[r2SCAN meta-GGA] CuHg2BSe4 (I-4): heat of formation = -0.21 eV/atom
[HSE06 hybrid DFT] NaRhSe2 (sodium rhodium selenide) (No. 166): calculated Eg (direct) = 1.859 eV
[HSE06 hybrid DFT] MgNiO2 (magnesium nickel oxide) (No. 141), biaxially strained by +1% in the (001) plane (remark: not the ground state): cell volume per atom = 9.3 Å³/atom
[HSE06 hybrid DFT] InAl5As4Sb2 (No. 156) (remark: doubtful: the gap is so narrow that the bands may be inverted): electron band mass = 0.19 m0
[r2SCAN meta-GGA] Zr-Ta-Ru compound ZrTaRu (No. 107): length of lattice vector a = 3.202 Å, c lattice constant = 10.35 Å, ρ = 11.68 g/cm³, ⟨dNN⟩ = 2.766 Å
[WC] KSmSe2 (R-3m): density of states within about 0.2 eV of the Fermi energy = 2.012 states/eV per atom, mean magnitude of the group velocity on the Fermi surface = 0.548 10⁵ m/s, near-EF spin polarization = 99.95 %, maximum site-projected spin moment = 5.323 μB
[DFT (PBEsol)] Sc-Rh-Pt-Sn compound ScRhPtSn (No. 119): heat of formation = -0.91 eV/atom
[HSE06+D3(BJ)] Al2NP (R3m), -2.4% biaxial strain in the (0001) plane (remark: doubtful: the cell isn't fully relaxed): cell volume per atom = 14.0 Å³/atom
[MACE-MPA-0 (machine-learned potential)] Cd2YAsO6 (No. 146): elastic stiffness c44 = 68.74 GPa, Poisson's ratio (Voigt–Reuss–Hill average) = 0.295, vL (polycrystal) = 6.079 km/s, polycrystalline transverse sound velocity = 3.278 km/s, θD from the mean sound velocity = 467.5 K
[MS1] Ti-Ag-In compound TiAg2In (No. 99): heat of formation = -0.09 eV/atom
[HISS] Sr-Mg-In compound SrMg2In2 (No. 139): cell volume per atom = 28.7 Å³/atom
[DFT (PBEsol)] CuIn4AlSe8 (copper indium aluminum selenide) (No. 111): heat of formation = -0.52 eV/atom
[DFT (PBEsol)] Sr-Pt-Al compound SrPtAl (No. 189): heat of formation = -0.75 eV/atom
[SevenNet-0 (machine-learned potential)] ordered Sn0.3Si0.7 (No. 119), biaxially strained by -1% in the (001) plane (remark: doubtful: it relaxed to a cell whose proportions differ from the given one's by over 8%): cell volume per atom = 23.8 Å³/atom
[r2SCAN meta-GGA] InAlPAs (No. 156): modulus of rigidity (Hill average) = 38.14 GPa, aggregate Young's modulus Y (VRH) = 97.26 GPa, elastic stiffness c11 = 127.4 GPa, elastic stiffness c12 = 50.14 GPa, elastic stiffness c13 = 35.56 GPa
[PET-MAD-S 1.6 (machine-learned potential)] kesterite CZTSe, biaxially strained by +1% in the (001) plane: strain-induced change in total energy = 0.909 meV per atom, average in-plane stress (tensile positive) = 0.622 GPa